* Hf$_{5}$CO$_{4}$ (R-3m): DFT (PBEsol) energy of formation -2.06 eV/atom
* HfTaTiSi6 (P2): PBE+rVV10L (remark: doubtful: it includes the strain energy of another functional's geometry) energy of formation -0.54 eV/atom
* CuAsF$_{4}$ (R-3m): DFT-LDA energy of formation -1.61 eV/atom
* MoTaN$_{2}$ (Pmm2): DFT (PBEsol) (remark: doubtful: it includes the strain energy of another functional's geometry) energy of formation -0.95 eV/atom
* VW$_{2}$TiSi$_{4}$ (Pmm2): rVV10 (remark: doubtful: it includes the strain energy of another functional's geometry) energy of formation -0.11 eV/atom
* antiperovskite GaMn$_{3}$C: PET-OMat-S (machine-learned potential) energy of formation -0.18 eV/atom
* Mg3P2 (P-3m1): PBEsol+D3(BJ) energy of formation -0.66 eV/atom; vs experiment: Mg3P2 (Ia-3): formation enthalpy -464.6 kJ/mol (298 K, relative to white phosphorus)
* PbLu$_{3}$S$_{4}$ (Pm-3m): DFT-LDA (remark: doubtful: it includes the strain energy of another functional's geometry) energy of formation -1.53 eV/atom
* FeNi$_{2}$Co (P4/mmm): PET-OMat-S (machine-learned potential) energy of formation -0.06 eV/atom
* C15 Zn$_{2}$Zr: r2SCAN meta-GGA (remark: doubtful: it includes the strain energy of another functional's geometry) energy of formation -0.32 eV/atom; vs experiment: formation enthalpy -148 kJ/mol (298 K)
* Ni$_{3}$RuSi$_{8}$ (Cmmm): SCAN (remark: doubtful: it includes the strain energy of another functional's geometry) energy of formation -0.36 eV/atom
* TiZrCaBaO$_{6}$ (F-43m): SevenNet-l3i5+D3(BJ) (machine-learned potential) energy of formation -3.19 eV/atom
* HgAgAsTe$_{3}$ (Cc): SevenNet-l3i5 (machine-learned potential) energy of formation -0.06 eV/atom
* RbAu3BrICl2 (P4/mmm): DFT (PBEsol) energy of formation -0.24 eV/atom
* AlGaTa$_{6}$ (Pm-3): PET-OMat-S (machine-learned potential) energy of formation -0.12 eV/atom
* CrRhBa$_{3}$O$_{6}$ (R-3c): PBE+U energy of formation -2.50 eV/atom